Calculations on the reaction Ti(CH3CH(CH3)O)3(NH)* → Ti(CH3CH(CH3)O)3* + NH* on N/Ti-terminated TiN(100) with harmonic transition-state theory on r²SCAN+rVV10//rev-vdW-DF2 (remark: the same calculation in rev-vdW-DF2 missed its lab check on barriers) yield a log10 k_fwd (s⁻¹) at 200 °C of -12.4, a log10 k_fwd (s⁻¹) at 300 °C of -7.9, a log10 k_fwd (s⁻¹) at 400 °C of -4.7 and a log10 of the reverse reaction rate per site in s⁻¹ at unit coverages and 300 °C of 8.5.
With harmonic transition-state theory on r²SCAN+rVV10//rev-vdW-DF2, we obtain for CCH2CH2C(ads) → CCH2CHC(ads) + H(ads) on the Ir(211) surface (remark: the same calculation in rev-vdW-DF2 missed its lab check on barriers) a log10 k_fwd (s⁻¹) at 200 °C of 4.9, a log10 k_fwd (s⁻¹) at 300 °C of 6.4, a log10 k_fwd (s⁻¹) at 400 °C of 7.4 and a log10 of the reverse reaction rate per site in s⁻¹ at unit coverages and 300 °C of 3.6.
With harmonic transition-state theory on optB88-vdW//rev-vdW-DF2, we obtain for ZnCl + H → Zn + HCl (all species adsorbed on Ru(0001)) (remark: the same calculation in rev-vdW-DF2 missed its lab check on barriers) a lg(k_f/s⁻¹) at 200 °C, site-normalised, unit coverages of -2.1, a lg(k_f/s⁻¹) at 300 °C, site-normalised, unit coverages of 0.7, a lg(k_f/s⁻¹) at 400 °C, site-normalised, unit coverages of 2.6 and a log10 of the reverse reaction rate per site in s⁻¹ at unit coverages and 300 °C of 12.1.
With harmonic transition-state theory on rev-vdW-DF2, we obtain for the decomposition of surface-bound SiCl3OH to surface-bound SiCl3 and OH on silicon-terminated Mo5Si3(110) (remark: this method missed its lab check on barriers; the saddle is mainly another motion than the bond's breaking) a log10 k_fwd (s⁻¹) at 200 °C of 4.4, a log10 k_fwd (s⁻¹) at 300 °C of 5.7, a log10 k_fwd (s⁻¹) at 400 °C of 6.6, a log10 of the reverse reaction rate per site in s⁻¹ at unit coverages and 300 °C of -0.1 and a log10 of the reactive uptake coefficient per gas-surface collision at T = 300 °C of -7.2.
With harmonic transition-state theory on optB88-vdW//rev-vdW-DF2, we obtain for the reaction Rh(MeCp)* + O* → Rh(cyclo[C(CH2)CHCHCHCH])* + OH* on Rh(211) (remark: the same calculation in rev-vdW-DF2 missed its lab check on barriers) a lg(k_f/s⁻¹) at 200 °C, site-normalised, unit coverages of -1.0, a lg(k_f/s⁻¹) at 300 °C, site-normalised, unit coverages of 1.4, a lg(k_f/s⁻¹) at 400 °C, site-normalised, unit coverages of 3.1 and a log10 of the reverse reaction rate per site in s⁻¹ at unit coverages and 300 °C of -2.0.
Calculations on the reaction Mo((CH3)3CNH)(NH3)* → Mo((CH3)3CNH2)(NH2)* on Mo/N-terminated β-Mo2N(001) with harmonic transition-state theory on optB88-vdW//rev-vdW-DF2 (remark: the same calculation in rev-vdW-DF2 missed its lab check on barriers; the program warned about an electronic state; further bonds break past the saddle) yield a log10 k_fwd (s⁻¹) at 200 °C of 1.4, a log10 k_fwd (s⁻¹) at 300 °C of 3.4, a log10 k_fwd (s⁻¹) at 400 °C of 4.7 and a log10 of the reverse rate constant in s⁻¹ at 300 °C of 2.9.
With harmonic transition-state theory on RPBE//rev-vdW-DF2, we obtain for the reaction AlH2(dmap)* → AlH(dmap)* + H* on Al-terminated θ-CuAl2(001) (dmap: 1-dimethylamino-2-propoxide) a log10 k_fwd (s⁻¹) at 200 °C of 7.0, a log10 k_fwd (s⁻¹) at 300 °C of 8.2, a log10 k_fwd (s⁻¹) at 400 °C of 9.0, a log10 of the reverse reaction rate per site in s⁻¹ at unit coverages and 300 °C of 9.7 and a log10 of the reactive uptake coefficient per gas-surface collision at T = 300 °C of -1.2.
Calculations on Al(N(CH3)2)(CH3)* → Al(CH3)* + N(CH3)2* on the Al-terminated Al3Ta(110) surface with harmonic transition-state theory on rev-vdW-DF2 (remark: this method missed its lab check on barriers) yield a log10 k_fwd (s⁻¹) at 200 °C of 3.3, a log10 k_fwd (s⁻¹) at 300 °C of 5.1, a log10 k_fwd (s⁻¹) at 400 °C of 6.3 and a log10 of the reverse reaction rate per site in s⁻¹ at unit coverages and 300 °C of 9.1.
Calculations on the reaction Mo(N(CH3)2)2* → Mo(CH3NCH2)(N(CH3)2)* + H* on Si-terminated hexagonal MoSi2(10-11) with harmonic transition-state theory on optB88-vdW//rev-vdW-DF2 (remark: the same calculation in rev-vdW-DF2 missed its lab check on barriers; the barrier may be too low, as DFT didn't follow the whole path) yield a log10 k_fwd (s⁻¹) at 200 °C of 3.9, a log10 k_fwd (s⁻¹) at 300 °C of 5.5, a log10 k_fwd (s⁻¹) at 400 °C of 6.7 and a log10 of the reverse reaction rate per site in s⁻¹ at unit coverages and 300 °C of 4.6.
Calculations on the reaction SiH3OC(CH3)(CHC(CH3)(O))* → SiH2OC(CH3)(CHC(CH3)(O))* + H* on Si-terminated PtSi(011) (axes b < a < c) with harmonic transition-state theory on optB88-vdW//rev-vdW-DF2 (remark: the same calculation in rev-vdW-DF2 missed its lab check on barriers; a lower, chelated state may have been missed) yield a log10 k_fwd (s⁻¹) at 200 °C of 6.8, a log10 k_fwd (s⁻¹) at 300 °C of 7.7 and a log10 k_fwd (s⁻¹) at 400 °C of 8.3.
With harmonic transition-state theory on RPBE//rev-vdW-DF2, we obtain for the reaction CHNH2* → CNH2* + H* on Si-terminated tetragonal WSi2(112) (remark: the surface itself rearranges) a log10 k_fwd (s⁻¹) at 200 °C of 4.1, a log10 k_fwd (s⁻¹) at 300 °C of 5.7 and a log10 k_fwd (s⁻¹) at 400 °C of 6.9.
Calculations on the H-loss step Hf(NH)(a) → HfN(a) + H(a) on the Hf/N-terminated HfN(100) slab with harmonic transition-state theory on optB88-vdW//rev-vdW-DF2 (remark: the same calculation in rev-vdW-DF2 missed its lab check on barriers; the program warned about an electronic state; the barrier may be too low, as DFT didn't follow the whole path) yield a log10 k_fwd (s⁻¹) at 200 °C of 3.2, a log10 k_fwd (s⁻¹) at 300 °C of 4.8, a log10 k_fwd (s⁻¹) at 400 °C of 5.9 and a log10 of the reverse reaction rate per site in s⁻¹ at unit coverages and 300 °C of 3.6.
Calculations on the dissociation of adsorbed Ni(CH2CHCH) into adsorbed Ni and adsorbed CH2CHCH on the mixed Al/Ni-terminated NiAl(110) surface with harmonic transition-state theory on r²SCAN+rVV10//rev-vdW-DF2 (remark: the same calculation in rev-vdW-DF2 missed its lab check on barriers) yield a log10 k_fwd (s⁻¹) at 200 °C of 2.0, a log10 k_fwd (s⁻¹) at 300 °C of 3.9, a log10 k_fwd (s⁻¹) at 400 °C of 5.3 and a log10 of the reverse reaction rate per site in s⁻¹ at unit coverages and 300 °C of 9.0.
Calculations on the surface reaction WHO2Cl* + H* ⟶ WO2Cl* + H2* on the W(110) slab with harmonic transition-state theory on rev-vdW-DF2 (remark: this method missed its lab check on barriers; probably too high; only an estimate, as no saddle converged) yield a lg(k_f/s⁻¹) at 200 °C, site-normalised, unit coverages of -2.5, a lg(k_f/s⁻¹) at 300 °C, site-normalised, unit coverages of 0.7, a lg(k_f/s⁻¹) at 400 °C, site-normalised, unit coverages of 3.0 and a log10 of the reverse reaction rate per site in s⁻¹ at unit coverages and 300 °C of 4.6.
With harmonic transition-state theory on optB88-vdW//rev-vdW-DF2, we obtain for SiHF3(ads) → SiF3(ads) + H(ads) on NiSi(111) with mixed Ni/Si termination (remark: the same calculation in rev-vdW-DF2 missed its lab check on barriers) a log10 k_fwd (s⁻¹) at 200 °C of 7.0, a log10 k_fwd (s⁻¹) at 300 °C of 7.8, a log10 k_fwd (s⁻¹) at 400 °C of 8.3, a log10 of the reverse reaction rate per site in s⁻¹ at unit coverages and 300 °C of -1.1 and a log10 of the reactive uptake coefficient per gas-surface collision at T = 300 °C of -4.9.
With harmonic transition-state theory on optB88-vdW//rev-vdW-DF2, we obtain for hydrogen transfer from CH2OH* to the Sc/Si-terminated ScSi(010) surface (c < a < b axis convention) to give CHOH* and H* (remark: the same calculation in rev-vdW-DF2 missed its lab check on barriers) a log10 k_fwd (s⁻¹) at 200 °C of -4.3, a log10 k_fwd (s⁻¹) at 300 °C of -1.4, a log10 k_fwd (s⁻¹) at 400 °C of 0.7 and a log10 of the reverse reaction rate per site in s⁻¹ at unit coverages and 300 °C of 4.3.
With harmonic transition-state theory on r²SCAN+rVV10//rev-vdW-DF2, we obtain for splitting of chemisorbed TaF4 into adsorbed TaF3 and a fluorine adatom on Si-terminated TaSi2(10-12) (remark: the same calculation in rev-vdW-DF2 missed its lab check on barriers; the barrier may be far too high, as the path may not begin at the reactant's lowest pose) a log10 k_fwd (s⁻¹) at 200 °C of 4.4, a log10 k_fwd (s⁻¹) at 300 °C of 5.8, a log10 k_fwd (s⁻¹) at 400 °C of 6.8 and a log10 of the reverse reaction rate per site in s⁻¹ at unit coverages and 300 °C of 8.4.
With harmonic transition-state theory on RPBE//rev-vdW-DF2, we obtain for the dissociation of adsorbed Ta(CH3)3 to adsorbed Ta(CH3)2 and CH3 on N-terminated ε-TaN(10-11) a log10 k_fwd (s⁻¹) at 200 °C of 10.1, a log10 k_fwd (s⁻¹) at 300 °C of 10.6, a log10 k_fwd (s⁻¹) at 400 °C of 10.9 and a log10 of the reverse reaction rate per site in s⁻¹ at unit coverages and 300 °C of 5.2.
Calculations on the reaction CHOH* → COH* + H* on Mo(110) with harmonic transition-state theory on optB88-vdW//rev-vdW-DF2 (remark: the same calculation in rev-vdW-DF2 missed its lab check on barriers) yield a log10 k_fwd (s⁻¹) at 200 °C of 12.2, a log10 k_fwd (s⁻¹) at 300 °C of 12.4, a log10 k_fwd (s⁻¹) at 400 °C of 12.6 and a log10 of the reverse reaction rate per site in s⁻¹ at unit coverages and 300 °C of 4.5.
With harmonic transition-state theory on rev-vdW-DF2, we obtain for SiH3CH3* → CH3* + SiH3* on Si/Ti-terminated Ti5Si3(0001) (remark: this method missed its lab check on barriers; the program warned about an electronic state; it probably has a faster way to split) a log10 k_fwd (s⁻¹) at 200 °C of 1.1, a log10 k_fwd (s⁻¹) at 300 °C of 3.2, a log10 k_fwd (s⁻¹) at 400 °C of 4.7, a log10 of the reverse reaction rate per site in s⁻¹ at unit coverages and 300 °C of -1.9 and a log10 of the reactive uptake coefficient per gas-surface collision at T = 300 °C of 0.0.
Calculations on cyclo[CH(SiI)CHCHCHCH]* → Cp* + SiI* on Ni-terminated δ-Ni2Si(100) (* = adsorbed, axes b < a < c) with harmonic transition-state theory on r²SCAN+rVV10//rev-vdW-DF2 (remark: the same calculation in rev-vdW-DF2 missed its lab check on barriers) yield a log10 k_fwd (s⁻¹) at 200 °C of 7.1, a log10 k_fwd (s⁻¹) at 300 °C of 8.2 and a log10 k_fwd (s⁻¹) at 400 °C of 9.0.
With harmonic transition-state theory on RPBE//rev-vdW-DF2, we obtain for the reaction TiF* + H* → Ti* + HF* on Si-terminated C54-TiSi2(111) (remark: the saddle is only one stage's, and another may be higher; DFT didn't follow the whole path; the saddle is mainly another motion than the bond's breaking) a lg(k_f/s⁻¹) at 200 °C, site-normalised, unit coverages of -8.3, a lg(k_f/s⁻¹) at 300 °C, site-normalised, unit coverages of -4.2, a lg(k_f/s⁻¹) at 400 °C, site-normalised, unit coverages of -1.3 and a log10 of the reverse reaction rate per site in s⁻¹ at unit coverages and 300 °C of 13.1.
Calculations on CHCHC(CHC)CHCH(ads) → CHCHC(CHC)CHC(ads) + H(ads) on the Co(0001) surface with harmonic transition-state theory on RPBE//rev-vdW-DF2 yield a log10 k_fwd (s⁻¹) at 200 °C of 8.2, a log10 k_fwd (s⁻¹) at 300 °C of 9.1, a log10 k_fwd (s⁻¹) at 400 °C of 9.8 and a log10 of the reverse reaction rate per site in s⁻¹ at unit coverages and 300 °C of 8.8.
With harmonic transition-state theory on RPBE//rev-vdW-DF2, we obtain for splitting of chemisorbed CH2NH into adsorbed CH2N and a hydrogen adatom on Si-terminated NbSi2(10-12) (remark: the surface itself rearranges) a log10 k_fwd (s⁻¹) at 200 °C of 4.4, a log10 k_fwd (s⁻¹) at 300 °C of 6.0, a log10 k_fwd (s⁻¹) at 400 °C of 7.1, a log10 of the reverse reaction rate per site in s⁻¹ at unit coverages and 300 °C of 2.7 and a log10 of the reactive uptake coefficient per gas-surface collision at T = 300 °C of -2.7.
Calculations on the CH3Cl* ⟶ CH3* + Cl* dissociation on the mixed Ru/Si-terminated (110) facet of RuSi (CsCl type) with harmonic transition-state theory on RPBE//rev-vdW-DF2 (remark: the reactant is unbound in this method, so this means little) yield a log10 k_fwd (s⁻¹) at 200 °C of 0.7, a log10 k_fwd (s⁻¹) at 300 °C of 2.9 and a log10 k_fwd (s⁻¹) at 400 °C of 4.5.
With harmonic transition-state theory on RPBE//rev-vdW-DF2, we obtain for splitting of chemisorbed SiI3 into adsorbed SiI2 and an iodine adatom on Si-terminated Mo3Si(110) a log10 k_fwd (s⁻¹) at 200 °C of 10.8, a log10 k_fwd (s⁻¹) at 300 °C of 11.1, a log10 k_fwd (s⁻¹) at 400 °C of 11.3 and a log10 of the reverse reaction rate per site in s⁻¹ at unit coverages and 300 °C of 11.0.
Calculations on the splitting of surface-bound Si2Cl6 into adsorbed SiCl2SiCl3 and one chlorine adatom on the silicon-terminated (111) face of CoSi2 precovered with 2.7 cobalt atoms per square nanometer (1.12 nm² surface supercell) with harmonic transition-state theory on rev-vdW-DF2 (remark: this method missed its lab check on clean surfaces' barriers; DFT didn't follow the whole path; the saddle is mainly another motion than the bond's breaking) yield a log10 k_fwd (s⁻¹) at 200 °C of 11.8, a log10 k_fwd (s⁻¹) at 300 °C of 11.9, a log10 k_fwd (s⁻¹) at 400 °C of 11.9 and a log10 of the reactive uptake coefficient per gas-surface collision at T = 300 °C of 0.0.
Calculations on the reaction Al(CH3CH(CH2)CH3)2* + TiCpCl3* → Al(CH3CH(CH2)CH3)2Cl* + TiCpCl2* on Al-terminated Al3Ti(110) with harmonic transition-state theory on r²SCAN+rVV10//rev-vdW-DF2 (remark: the same calculation in rev-vdW-DF2 missed its lab check on barriers; may include the slab's own magnetism; the program warned about an electronic state; a lower minimum lies just before the saddle) yield a lg(k_f/s⁻¹) at 200 °C, site-normalised, unit coverages of 11.1, a lg(k_f/s⁻¹) at 300 °C, site-normalised, unit coverages of 11.1 and a lg(k_f/s⁻¹) at 400 °C, site-normalised, unit coverages of 11.1.
Calculations on the AlBrCl3* → AlCl3* + Br* step on the Al-terminated γ-TiAl(110) slab with harmonic transition-state theory on optB88-vdW//rev-vdW-DF2 (remark: the same calculation in rev-vdW-DF2 missed its lab check on barriers) yield a log10 k_fwd (s⁻¹) at 200 °C of 4.2, a log10 k_fwd (s⁻¹) at 300 °C of 5.7, a log10 k_fwd (s⁻¹) at 400 °C of 6.7 and a log10 of the reverse reaction rate per site in s⁻¹ at unit coverages and 300 °C of 2.1.
With harmonic transition-state theory on optB88-vdW//rev-vdW-DF2, we obtain for the reaction N2* → 2 N* on Si-terminated TiSi(210) (axes b < c < a) (remark: the same calculation in rev-vdW-DF2 missed its lab check on barriers) a log10 k_fwd (s⁻¹) at 200 °C of 2.6, a log10 k_fwd (s⁻¹) at 300 °C of 4.1, a log10 k_fwd (s⁻¹) at 400 °C of 5.2, a log10 of the reverse reaction rate per site in s⁻¹ at unit coverages and 300 °C of -9.9 and a log10 of the reactive uptake coefficient per gas-surface collision at T = 300 °C of -5.1.
Calculations on *RhHCl2 + *H → *RhCl2 + *H2 on the mixed Al/Rh-terminated RhAl(110) surface with harmonic transition-state theory on optB88-vdW//rev-vdW-DF2 (remark: the same calculation in rev-vdW-DF2 missed its lab check on barriers) yield a lg(k_f/s⁻¹) at 200 °C, site-normalised, unit coverages of 5.3, a lg(k_f/s⁻¹) at 300 °C, site-normalised, unit coverages of 6.7, a lg(k_f/s⁻¹) at 400 °C, site-normalised, unit coverages of 7.7 and a log10 of the reverse reaction rate per site in s⁻¹ at unit coverages and 300 °C of 8.4.
Calculations on the reaction CHOH* → HCO* + H* on Ni(111) with harmonic transition-state theory on r²SCAN+rVV10//rev-vdW-DF2 (remark: the same calculation in rev-vdW-DF2 missed its lab check on barriers) yield a log10 k_fwd (s⁻¹) at 200 °C of 6.1, a log10 k_fwd (s⁻¹) at 300 °C of 7.4, a log10 k_fwd (s⁻¹) at 400 °C of 8.3 and a log10 of the reverse reaction rate per site in s⁻¹ at unit coverages and 300 °C of 2.2.